Calculated properties

Formula	Symmetry	System	Method	Remark	E_form [eV per atom]	measured
Lu2TaNbO8	P-1	2 + 2 superlattice	SevenNet-l3i5+D3(BJ) (machine-learned potential)	-	-3.25	-
NbB2 (niobium diboride)	R-3m	-	rSCAN	doubtful: it includes the strain energy of another functional's geometry	-0.66	NbB2 (P6/mmm): formation enthalpy -59 kcal/mol (298 K)
In2NbO8V	C2/m	2/2 SL	DFT (PBEsol)	-	-2.15	-
AlK2RhS3Se	Cm	1/1 SL	hybrid DFT (HSE06)	-	-1.11	-
BeCd2SSe2	Imm2	-	optPBE-vdW	doubtful: it includes the strain energy of another functional's geometry	-0.68	-
AgHf2HgNi8	Pmn2_1	2/2 SL	PET-OMat-S (machine-learned potential)	-	-0.34	-
Cs3CuAgI	Pmma	2 + 2 superlattice	MS0	doubtful: it includes the strain energy of another functional's geometry	-0.37	-
Fe2SiV	F-43m	-	SevenNet-0 (machine-learned potential)	-	-0.36	-